Calculated properties

We ran hybrid DFT (HSE06) on AuGaS2 (I-42d) and found that its ρ is 6.468 g/cm³, its lattice parameter along the a axis is 5.650 Å and its ⟨d_NN⟩ (Au site, 4-fold coordination) is 2.513 Å.

When Tl2AgMnTe4 (#121) is calculated with DFT-PBEsol, the ρ is 6.582 g/cm³, the average nearest-neighbor distance is 2.714 Å, the lattice parameter along the a axis is 6.598 Å, the c is 12.54 Å and the ⟨d_NN⟩ (Tl site, 4-fold coordination) is 2.953 Å.

We ran hybrid DFT (HSE06) on Cd5BeSe6 (#156) and found that its ρ is 5.335 g/cm³, its average nearest-neighbor distance is 2.554 Å, its lattice parameter along the a axis is 4.228 Å, its c is 21.01 Å and its average distance from the Se site to the atoms in its nearest-neighbour shell is 2.601 Å.

When PdCu4Mg3Zn (Fmm2) is calculated with DFT (r2SCAN), the ρ is 6.438 g/cm³, the average nearest-neighbor distance is 2.603 Å, the lattice parameter along the a axis is 3.717 Å, the b is 11.82 Å, the c is 11.72 Å and the ⟨d_NN⟩ (Pd site, 12-fold coordination) is 2.762 Å.

We ran DFT-PBEsol on Co2MgF6 (#162) and found that its ρ is 4.308 g/cm³, its average nearest-neighbor distance is 2.008 Å, its lattice parameter along the a axis is 4.933 Å, its c is 4.686 Å and its ⟨d_NN⟩ (Co site, 6-fold coordination) is 2.025 Å.

When Ti2TaO6 (#162) (P-31m order with 33% unlike pairs) is calculated with DFT (r2SCAN), the ρ is 6.264 g/cm³, the average nearest-neighbor distance is 1.954 Å, the lattice parameter along the a axis is 5.081 Å and the c is 8.839 Å.

We ran r2SCAN+D3(BJ) on Hf2S3Se (R3m) and found that its ρ is 6.447 g/cm³, its average nearest-neighbor distance is 2.580 Å, its lattice parameter along the a axis is 3.554 Å, its c is 75.16 Å and its ⟨d_NN⟩ (Hf site, 6-fold coordination) is 2.591 Å.

When SnZrSc6O2 (#8) is calculated with DFT (r2SCAN), the ρ is 4.554 g/cm³, the average nearest-neighbor distance is 2.312 Å, the lattice parameter along the a axis is 10.38 Å, the b is 6.312 Å, the c is 5.698 Å and the conventional unit-cell parameter β is 90.06 deg.

We ran DFT-PBEsol on Cu7Al (I4/mmm) and found that its ρ is 8.417 g/cm³, its average nearest-neighbor distance is 2.520 Å, its lattice parameter along the a axis is 3.599 Å, its c is 14.38 Å and its ⟨d_NN⟩ (Cu site, 12-fold coordination) is 2.542 Å.

We ran DFT (r2SCAN) on InAg2LiCl6 (#146) and found that its ρ is 4.051 g/cm³, its average nearest-neighbor distance is 2.536 Å, its lattice parameter along the a axis is 6.691 Å, its c is 17.45 Å and its ⟨d_NN⟩ (In site, 6-fold coordination) is 2.536 Å.

When ordered Zr0.75Ti0.25Sb (#156) is calculated with DFT (r2SCAN), the ρ is 6.951 g/cm³, the average nearest-neighbor distance is 2.851 Å, the lattice parameter along the a axis is 4.082 Å, the c is 13.39 Å and the ⟨d_NN⟩ (Sb site, 6-fold coordination) is 2.892 Å.

We ran DFT-PBEsol on VCsAs2Se7 (#5) and found that its ρ is 4.606 g/cm³, its average nearest-neighbor distance is 2.528 Å, its lattice parameter along the a axis is 9.503 Å, its b is 9.656 Å, its c is 7.142 Å and its conventional unit-cell parameter β is 102.7 deg.